First-principles data

KTlAl2Cl8 (R-3) by r2SCAN+rVV10 -> effective mass of electrons in the (001) plane 2.2 m₀, m_e*[001] 12 m₀
sodium cadmium telluride (Na2CdTe2) (Ibam) by r2SCAN+rVV10 -> hole effective mass along [001] 0.54 m₀, hole mass along the b-axis 0.66 m₀, effective hole mass parallel to a 1.2 m₀
rubidium dysprosium chloride (RbDy2Cl7) (Pnma) by r2SCAN+rVV10 -> compression modulus 24 GPa
barium cerate (Imma) by DFT (r2SCAN) -> electron occupation of the 5p subshell per barium atom 5.9, barycentre of the filled part of the Ba 5p band referenced to the valence band edge E_v -10.81 eV, electron occupation of the 5d subshell per cerium atom 1.5, barycentre of the filled part of the Ce 5d band referenced to the valence band edge E_v -2.23 eV, electron occupation of the 4f subshell per cerium atom 0.9, barycentre of the filled part of the Ce 4f band referenced to the valence band edge E_v -0.95 eV
Hf-Ir-Pd compound Hf4Ir3Pd (Pm) by DFT (r2SCAN) -> Fermi-level density of states g(E_F) in the presence of SOC 0.71 per eV per atom
Sc-Rh-Pt-Al compound Sc2RhPtAl4 (Amm2) by DFT (r2SCAN) -> enthalpy of formation -0.95 eV atom⁻¹
C8H22I6N2 (P-1) by r2SCAN+rVV10 -> calculated lowest direct bandgap including spin-orbit interaction 1.43 eV
Ba-Ag-Al compound Ba3Ag2Al4 (C2/m) by DFT (r2SCAN) -> average interband ε₂ between 800 and 2500 nm 25